DFT results

r2SCAN gives CaLaY<sub>2</sub>Te<sub>4</sub> in #10 a heat of formation of -1.70 eV atom⁻¹.